With DFT (r2SCAN), we obtain for an O atom (bonded to 2 In and 1 Zn; 3.26 Å from the defect) at an O vacancy (charge 0; the missing O was bonded to 1 In and 3 Zn; nearest metals In at 1.5 Å, Zn at 1.8 Å, Zn at 1.9 Å, Zn at 2.6 Å and Zn at 3.0 Å) in amorphous In-Ga-Zn-O (In:Ga:Zn = 5:1:6) (remark: such values missed their lab check; a learned potential made the glass) a quadrupole coupling C_Q of ¹⁷O of 3.34 MHz and a field-gradient asymmetry η of 0.69.
Calculations on Cl at the Ir(111)/TiN(111) coincidence interface with N-terminated TiN (1.02 nm² of interface per solute atom, surface cell ratio 16:13, relative rotation 13.9°, residual TiN strain 0.8% / 0.8%) with DFT (r2SCAN) (remark: this method missed its lab check; an idealized interface, with no sites tried inside the TiN) yield a Rice-Wang change in the work of separation per solute atom (negative if embrittling) (solute on the Ir fracture surface) of -2.51 eV and a change in the work of separation per area (solute on the Ir fracture surface) of -0.39 J/m².
With hybrid DFT (HSE06), we obtain for a native N interstitial in wurtzite GaN (charge +2, spin 1/2, about C1 symmetry, nucleus: Ga with 4 N at 1.87 to 2.12 Å, 2.12 Å from the atom with the most spin) (remark: the isotropic part lacks core polarization) a principal ⁶⁹Ga hyperfine value (smallest in size) of -3.95 MHz, a principal ⁶⁹Ga hyperfine value (middle in size) of -9.87 MHz and a principal ⁶⁹Ga hyperfine value (largest in size) of -10.2 MHz.
Calculations on the (100) surface of tetragonal (P42/nmc) HfO2 (indexed on the primitive cell, with water at a chemical potential of -1.5 eV from a free molecule's energy at 0 K, lowest termination found) with r²SCAN+rVV10 (remark: not checked against measurements) yield a water coverage of 5.4 H2O per nm².
Calculations on an O atom (neighbours In at 2.06 Å (which has 5 O), In at 2.12 Å (5 O), In at 2.14 Å (5 O); 2.24 Å from the defect) at an O vacancy (charge +2; the missing O was bonded to 4 In; nearest metals In at 2.3 Å, In at 2.3 Å, In at 2.5 Å, In at 2.6 Å and Ga at 3.7 Å) in amorphous In-Ga-Zn-O (In:Ga:Zn = 4:1:1) (1 eV line broadening, absolute energy scale set by the measured peak of ZnO) with r²SCAN with half a core hole (remark: such values missed their lab check; a learned potential made the glass) yield an onset of the O K-edge absorption (where the cross-section reaches 0.25 Mb) of 530.92 eV, a centroid of the O K-edge absorption (over 528 to 548 eV) of 538.37 eV, a peak energy of the O K-edge absorption (1st of 3 peaks) of 532.7 eV, a peak energy of the O K-edge absorption (2nd of 3 peaks) of 536.1 eV and a peak energy of the O K-edge absorption (3rd of 3 peaks) of 541.1 eV.
Calculations on Sb substituting for Si at the (211) twin boundary in C11b WSi2 (one solute atom per 0.85 nm²) with DFT (PBEsol) (remark: not checked against measurements) yield a Rice-Wang change in the work of separation per solute atom (negative if embrittling) (solute left where the cleavage finds it) of -1.18 eV.
Calculations on SiH4 on Si-H-terminated α-cristobalite SiO2(101) (4.9 Si-H per nm²) (molecular adsorbate, areal density 0.61 nm⁻²) with r²SCAN+rVV10 yield a deformation energy of the surface of 0.00 eV, a deformation energy of the adsorbate of 0.00 eV, an interaction energy of the deformed adsorbate and surface of -0.18 eV, a nonlocal dispersion term of the adsorption energy of -0.12 eV, a zero-point energy change on adsorption of 0.03 eV and a highest harmonic wavenumber of the adsorbate of 2242 cm-1.
With HSE06 (relaxed in HSE06), we obtain for a single absorbed water molecule in amorphous InGaZnO4 (as H2O or 2 OH) (at a site beside a void where it rests at charge 0 as two hydroxyls, with O bonded to Zn at 2.01 Å, Zn at 2.06 Å, In at 2.20 Å, and O bonded to Ga at 2.02 Å, In at 2.12 Å) (remark: a learned potential made the glass; not checked against measurements, and a related check on crystals missed; one site in one model) an energy as two hydroxyls less that as the whole molecule of -0.19 eV.
With rev-vdW-DF2, we obtain for the CH2CHCH2O/Rh(111) adsorption system a net Bader charge on the adsorbate of -0.47 e, a work function change on adsorption (one adsorbate per 1.01 nm²) of -0.76 eV and a highest harmonic wavenumber of the adsorbate of 3066 cm-1.
With scalar-relativistic r²SCAN, we obtain for the O + Lu system (two neutral atoms in free space) (putative electronic ground state) an energy of the next electron configuration found above the lowest (0.2 Å apart) of 0.32 eV, an energy of the next electron configuration found above the lowest (0.4 Å apart) of 0.27 eV, an energy of the next electron configuration found above the lowest (0.6 Å apart) of 0.22 eV, an energy of the next electron configuration found above the lowest (0.7 Å apart) of 0.46 eV, an energy of the next electron configuration found above the lowest (0.8 Å apart) of 0.46 eV and an energy of the next electron configuration found above the lowest (0.9 Å apart) of 0.54 eV.
With DD-RSH-CAM, we obtain for Mg replacing Ti in anatase (TiO2) (remark: this charge state isn't settled) a distance from the Mg atom to its nearest neighbour, O (charge +4) of 1.87 Å, a displacement of the Mg atom from the lattice site (charge +4) of 0.32 Å, a distance from the Mg atom to its nearest neighbour, O (charge +1) of 1.89 Å, a displacement of the Mg atom from the lattice site (charge +1) of 0.51 Å, a distance from the Mg atom to its nearest neighbour, O (charge -2) of 2.03 Å and a displacement of the Mg atom from the lattice site (charge -2) of 0.00 Å.
Calculations on an F atom (in F3Si; bonded to Si; one of 2 alike) of reacted SiF4 (split into F3Si (on Al, F and O) and F (on Al)) on amorphous Al2O3 with 7.2 F per nm² (coverage 0.90 per nm²) with PBEsol ΔSCF on r²SCAN+rVV10 geometries (remark: not checked against measurements; one small patch, and a learned potential made the glass; the surface is metastable, as it has a lower form; other products may be lower) yield a core-level F 1s binding-energy shift (relative to F bonded to Si in gaseous SiF4) of -1.16 eV.
Calculations on *Al(C2H5)2 + *CuI → *Al(C2H5)2I + *Cu on Al-terminated θ-phase CuAl2(001) with r²SCAN+rVV10//rev-vdW-DF2 (remark: the same calculation in rev-vdW-DF2 missed its lab check) yield an activation barrier from the separately adsorbed reactants of 0.71 eV.
With ωB97X-D3(BJ), we obtain for the gas-phase abstraction Pt(CH3)2(cod) + CH3 → Pt(CH2)(CH3)(cod) + CH4 (cod: 1,5-cyclooctadiene) a Hirshfeld charge on the Pt in the first product of 0.35 e, a C-H distance (new bond in the second product) of 1.10 Å, a C-H Mayer bond order (new bond in the second product) of 1.00 and a Hirshfeld charge on the C in the second product of -0.17 e.
With RPBE//rev-vdW-DF2, we obtain for fluorine transfer from adsorbed SiClF3 to the Si-terminated (10-11) surface of hexagonal MoSi2 to form adsorbed SiClF2 an energy of the transition state relative to the gas-phase reactant of 1.28 eV.
With RPBE//r²SCAN+rVV10, we obtain for the reaction Ga* + 3 F* + 3 H(Me2amd)(g) → Ga vacancy + Ga(Me2amd)3(g) + 3 HF(g) (Me2amd = N,N'-dimethylacetamidinate) at a top Ga atom (originally bonded to 3 F and 2 O) on fluorinated β-Ga2O3(010) with 11.6×10¹⁴ F/cm² (simulation cell with a 1.37 nm² cross-section parallel to the surface) (remark: r2SCAN+rVV10 missed its lab check on which materials etch; the surface is metastable, as it has a lower form) an overall reaction energy per atom removed of 3.03 eV.
Calculations on the gas-phase dissociative ionization e⁻ + SnMeCl3 → SnMeCl2 + Cl⁺ + 2 e⁻ with PBE0-D3(BJ)//ωB97X-D3(BJ) (remark: not checked against measurements) yield a thermochemical threshold energy at 0 K of 16.69 eV.
Calculations on the reaction Ir(EtCp)(cod)* → Ir(cyclo[C(CHCH3)CHCHCHCH])(cod)* + H* on Ir(111) precovered with 5.6 NH per nm² (1.61 nm² cell, cod: 1,5-cyclooctadiene) with harmonic transition-state theory on r²SCAN+rVV10//rev-vdW-DF2 (remark: the same calculation in rev-vdW-DF2 missed its lab check on clean surfaces' barriers; the layer has a lower arrangement that the search missed; the layer rearranges into a lower form than its reference; the search may have missed a lower arrangement of the layer; may be too fast, as any rise to the separated fragments isn't counted) yield a log10 of the forward rate constant in s⁻¹ (200 °C) of -0.3, a log10 of the forward rate constant in s⁻¹ (300 °C) of 2.1, a log10 of the forward rate constant in s⁻¹ (400 °C) of 3.8 and a log10 of the reaction probability per collision from the gas (300 °C, if the layer doesn't block it) of -4.4.
With r²SCAN+rVV10, we obtain for the etch step (*N)2(*NH)SiH + HF(g) → (*N)2SiHF···*NH2 (HF adding across the Si-N back bond (to *NH)) on β-Si3N4(0001) with a mixed termination of 6.0 NH2 nm⁻² and 6.0 NH nm⁻² (computational cell spanning 1.50 nm² in the surface plane) a highest occupied level of the slab (before the step, relative to vacuum) of -4.33 eV, a lowest unoccupied level of the slab (before the step, relative to vacuum) of -0.54 eV and a change in the cell's outward dipole (at the transition state, from the surface before the step) of -0.53 e Å.
Calculations on the reaction 8 Al(CH3CH(CH2)CH3)3(g) + RuCl2(CO)3(g) → RuAl6(s) + 2 AlCl(g) + 12 CH3CH(CH3)CH3(g) + 12 CH3C(CH2)CH3(g) + 3 CO(g) with rev-vdW-DF2 (remark: this method missed its lab check, putting depositions too far uphill) yield an electronic reaction energy of 0.60 eV, a reaction free energy with each gas at 1 bar (200 °C) of -14.49 eV, a reaction free energy with each gas at 1 bar (300 °C) of -17.44 eV and a reaction free energy with each gas at 1 bar (400 °C) of -20.34 eV.
With HSE06 on r²SCAN geometries, we obtain for an In atom (neighbours O at 2.12, 2.13, 2.15, 2.19 and 2.37 Å; nearest metal In at 3.38 Å; 2.23 Å from the defect) at an O vacancy (charge +1; the missing O was bonded to 3 In; nearest metals In at 1.7 Å, In at 2.2 Å, In at 2.3 Å, In at 3.2 Å and In at 3.6 Å) in amorphous In-Ga-Zn-O (In:Ga:Zn = 10:1:1) (remark: a learned potential made the glass; this form is never the stable one in HSE06) a net s spin on the atom (in its PAW sphere) of 0.009 electrons, a net p spin on the atom (in its PAW sphere) of 0.010 electrons and a net d spin on the atom (in its PAW sphere) of 0.007 electrons.
Calculations on an O atom (bonded to 1 In and 2 Ga; 3.18 Å from the defect) at an O vacancy holding one H (charge -1; as H on metal; the missing O was bonded to 2 In and 1 Ga; nearest metals Ga at 1.5 Å, In at 2.0 Å, In at 2.4 Å, Ga at 3.0 Å and Ga at 3.4 Å) in amorphous In-Ga oxide (In:Ga = 1:2) with DFT (r2SCAN) (remark: not checked against measurements; a learned potential made the glass; metals trap two of the electrons, and in HSE06 such forms are almost never as stable as charge +1; without the cell's charged background, about 0.2 eV higher per unit of positive charge; with the core hole its sign may differ) yield an initial-state O 1s binding-energy shift (relative to its element's mean in the defect-free film) of -0.41 eV and an initial-state O 1s binding-energy shift (relative to the same atom without the defect) of -0.02 eV.
Calculations on the gas-phase dissociation V(OMe)3 → V(OMe)2 + OCH3 with PBE0-D3(BJ)//ωB97X-D3(BJ) (remark: not checked against measurements) yield a bond dissociation energy at 0 K of 3.23 eV.
Calculations on F⁻ production by DEA to gas-phase IrF3(NH2) with IrF2(NH2) as the neutral fragment with r²SCAN-D4//ωB97X-D3(BJ) (remark: not checked against measurements) yield a thermochemical threshold energy at 0 K of 0.77 eV.
With r²SCAN+rVV10, we obtain for a 2-atom Ta cluster on bare θ-TaN(0001), ending in Ta (putative global minimum, unreacted with the surface) (remark: this method missed its lab check; the program warned about an electronic state; the slab's magnetism may be an artefact) a binding energy per atom against isolated adatoms (positive if bound) of 0.33 eV, an energy to detach one atom as an isolated adatom of 0.65 eV, an energy per atom relative to the bulk metal of 0.93 eV and a binding energy per atom against free atoms (positive if bound) of 7.38 eV.
With scalar-relativistic r²SCAN, we obtain for the Ar + Os system (two neutral atoms in free space) (putative electronic ground state) an energy of the next electron configuration found above the lowest (2.2 Å apart) of 0.23 eV, an energy of the next electron configuration found above the lowest (2.4 Å apart) of 0.21 eV, an energy of the next electron configuration found above the lowest (2.6 Å apart) of 0.20 eV, an energy of the next electron configuration found above the lowest (2.8 Å apart) of 0.20 eV, an energy of the next electron configuration found above the lowest (3 Å apart) of 0.17 eV and an energy of the next electron configuration found above the lowest (3.25 Å apart) of 0.09 eV.
Calculations on complex of one oxygen vacancy and 2 hydrogen atoms near the a-SiO2/a-InGaZnO4 interface (2.2 Å into the a-InGaZnO4 from interface 1) with hybrid DFT (HSE06) (remark: one site in one model; the passivant doesn't stay bonded at the defect; this method missed its lab check) yield an isotropic Ga-69 hyperfine coupling of the atom with the most spin (charge state +3) of 1716.9 MHz.
With B3LYP-D4/C-PCM with 12 explicit outer waters, we obtain for the [Zn(SO4)(H2O)5] species in an aqueous medium (octahedral, singlet, ligand bound by 1 sulfuryl O; ligand, in any protonation state: sulfate) a mean bond length from Zn to the ligand's sulfuryl O of 2.101 Å, a mean bond length from Zn to water of 2.149 Å, a number of hydrogen bonds donated to the outer waters of 8 and a number of hydrogen bonds accepted from the outer waters of 7.
Calculations on C on Si's site next to interstitial Cr in diamond cubic Si in Fd-3m (charge 0, spin 2, about Cs symmetry, nucleus: Si with 1 C at 1.94 Å, 3 Si at 2.33 to 2.48 Å and 1 Cr at 2.56 Å, 2.56 Å from the atom with the most spin, mean of 2 alike) with r²SCAN on HSE06 geometries yield a net spin on the atom (in its Voronoi cell) of 0.042 electrons.
With optB88-vdW//rev-vdW-DF2, we obtain for *C2H6 → *C2H5 + *H over Mo(111) (remark: not checked against measurements) a reaction energy (each species adsorbed separately) of -0.30 eV.
Calculations on ZnO with 66.7% cation-site Mg doping in the layered-hexagonal (h-BN-type) phase, layers held planar (on a wurtzite-phase (0001) template at +2% epitaxial strain, single quasirandom Mg32Zn16O48 supercell) with DFT (r2SCAN) (remark: not checked against measurements) yield a lattice constant a of 3.328 Å and a lattice constant c of 4.421 Å.
With HSE06 on r²SCAN+rVV10 geometries, we obtain for antipolar orthorhombic (Pbca) HfO2 with Gd on 12.5% of the cation sites and compensating vacancies on 3.12% of the O sites (stress-free, one quasi-random Hf28Gd4O62 cell) (remark: not checked against measurements; 4f levels left out) a calculated band gap (counting any defect levels) of 5.41 eV.